dissociation of adsorbed CH3CC to adsorbed CH2CC and H on Sc/Si-terminated ScSi(010) (unit cell with c < a < b); harmonic transition-state theory on RPBE//rev-vdW-DF2; log10 of the forward rate coefficient in s⁻¹ at 200 °C 2.9; log10 of the forward rate coefficient in s⁻¹ at 300 °C 4.5; log10 of the forward rate coefficient in s⁻¹ at 400 °C 5.6; common logarithm of the rate constant of the back reaction in s⁻¹ per site, at 300 °C and unit coverages 4.1
the reaction Ti(C2H4)I3* → TiI3* + C2H4* on Al-terminated γ-TiAl(110); harmonic transition-state theory on r²SCAN+rVV10//rev-vdW-DF2 (remark: the same calculation in rev-vdW-DF2 missed its lab check on barriers; the energy of spin polarization is rev-vdW-DF2's; the slab's lower magnetic state isn't used); log10 of the forward rate coefficient in s⁻¹ at 200 °C 7.2; log10 of the forward rate coefficient in s⁻¹ at 300 °C 8.2; log10 of the forward rate coefficient in s⁻¹ at 400 °C 9.0; common logarithm of the rate constant of the back reaction in s⁻¹ per site, at 300 °C and unit coverages 10.4
reaction Mo((CH3)3CN)2(N(CH3)2)2* + O* → Mo((CH3)3CN)2(CH3NCH2)(N(CH3)2)* + OH* on Mo(110) precovered with 4.6 O per nm², 1.75 nm² cell; harmonic transition-state theory on rev-vdW-DF2 (remark: this method missed its lab check on clean surfaces' barriers; may be too fast, as any rise to the separated fragments isn't counted); 200 °C forward rate constant per site at unit coverages, log10(k/s⁻¹) -3.1; 300 °C forward rate constant per site at unit coverages, log10(k/s⁻¹) -0.4; 400 °C forward rate constant per site at unit coverages, log10(k/s⁻¹) 1.5
Cl loss from SiH3Cl* to form SiH3* and Cl* on the Si-terminated (112) facet of tetragonal-phase MoSi2 already carrying 16.9 Si adatoms per nm², 1.24 nm² cell; harmonic transition-state theory on r²SCAN+rVV10//rev-vdW-DF2 (remark: the same calculation in rev-vdW-DF2 missed its lab check on clean surfaces' barriers; the surface itself rearranges; the layer rearranges into a lower form than its reference; the layer has a lower arrangement that the search missed; counts from the reactant's rearranged layer); log10 of the forward rate coefficient in s⁻¹ at 200 °C 5.0; log10 of the forward rate coefficient in s⁻¹ at 300 °C 6.2; log10 of the forward rate coefficient in s⁻¹ at 400 °C 7.0; common logarithm of the rate constant of the back reaction in s⁻¹ per site, at 300 °C and unit coverages -6.8